Calculated properties

We ran evGW0@r2SCAN on Cs2POF5 (I4mm) and found that its computed electronic band gap is 8.28 eV.
We ran r²SCAN on La2O6SnSr (#148) (-1.5% [11-20] uniaxial strain) and found that its average volume per atom is 15.5 Å3/atom.
When PtRhW (#129) is calculated with HISS, the computed electronic band gap is 0.00 eV.
We ran EAM (force field) on Ti3W5 (#229) and found that its polycrystalline shear modulus in the Voigt-Reuss-Hill approximation is 109.7 GPa, its VRH Young's modulus is 284.1 GPa, its elastic constant C11 is 344.2 GPa, its elastic constant C12 is 174.9 GPa, its elastic constant C44 is 130.4 GPa and its Voigt-Reuss-Hill Poisson ratio ν_VRH is 0.295.